DFT results

1. the (10-11) twin boundary in WC-type WC: DFT (r2SCAN) shortest C–C interatomic distance 2.68 Å, min. C-W interatomic distance, d<sub>min</sub> 1.99 Å, shortest W–W interatomic distance 2.82 Å
2. Σ3 (11-1)//(-1-15) asymmetric [1-10] tilt grain boundary in cubic diamond C: DFT (r2SCAN) (remark: a lower structure may exist; the boundary was relaxed in a higher electronic state) minimum C-C distance 1.45 Å
3. Σ5 (310)[001] symmetric tilt grain boundary in rock-salt TiC: DFT (r2SCAN) shortest C–C interatomic distance 1.43 Å, min. C-Ti interatomic distance, d<sub>min</sub> 2.00 Å, shortest Ti–Ti interatomic distance 2.79 Å
4. Σ13 (320)[001] symmetric tilt grain boundary in rock-salt TaC: DFT (r2SCAN) shortest C–C interatomic distance 2.72 Å, min. C-Ta interatomic distance, d<sub>min</sub> 2.06 Å, shortest Ta–Ta interatomic distance 2.91 Å
5. Nb2C (Pnma): rev-vdW-DF2 minimum C-C distance 3.090 Å, closest C-Nb contact 2.180 Å, minimum Nb-Nb distance 2.982 Å